Simulation summary

formula & symmetry & system & method & surface energy per unit area [J/m²] \\
\hline
Ba$_9$Pd$_6$O$_2$ & R-3 & (0001) surface plane & r²SCAN & 0.45 \\